At the DFT-r2SCAN level, SrPdAuIn2 in P4/nmm shows a calculated SOC-corrected band gap of 0.00 eV.

According to r²SCAN+rVV10 shifted to the HSE06 gap, monoclinic CaZn2Cl6 in C2/m, No. 12 has a n(0) of 1.71, a high-frequency relative permittivity of 2.91, a refractive index n (λ = 589 nm) of 1.73, a long-wavelength Δn of 0.012, a Δn at 589 nm of 0.013 and an Abbe number of 43.

According to r²SCAN+rVV10, BiAlSe2 in C2/c has a nearest-neighbour Al–Se distance of 2.51 angstrom and a nearest-neighbour Bi–Se distance of 2.90 angstrom.

According to DFT-r2SCAN, Ru-99 Mossbauer data on tetragonal Ca2NiRuGe2 in P-4m2, No. 115 has an isomeric shift of ruthenium referred to Ru metal of -0.36 mm/s, a Ru quadrupole coupling constant of -0.16 mm/s, a Vzz(Ru) of -2.08 ×10²¹ V/m² and an EFG asymmetry parameter η at the Ru site of 0.00.

According to r²SCAN+rVV10, monoclinic Na3Sr2US6 in C2/m, No. 12 has a 6d orbital population per U atom (occupied states) of 2.7, a 5f orbital population per U atom (occupied states) of 2.8, a U 5f-band center vs. VBM (occupied states) of -0.82 eV, a 3p orbital population per S atom (occupied states) of 5.0 and a S 3p-band center vs. VBM (occupied states) of -1.71 eV.

At the DFT-HSE06 level, monoclinic LiAgBi2S4 in P2/m, No. 10 shows a calculated energy gap of 1.19 eV.

According to r²SCAN+rVV10, K2BiSbS4 in P2/m has a volume of 26.2 Å³ per atom.

According to DFT-r2SCAN, rhombohedral Hf4MoC3N2 in R-3m, No. 166 has an imaginary dielectric function ε2 (interband only) at 0.5 eV of 65, an imaginary dielectric function ε2 (interband only) at 0.75 eV of 37, an imaginary dielectric function ε2 (interband only) at 1 eV of 30, an imaginary dielectric function ε2 (interband only) at 1.25 eV of 32, an imaginary dielectric function ε2 (interband only) at 1.5 eV of 27 and an imaginary dielectric function ε2 (interband only) at 2 eV of 8.8.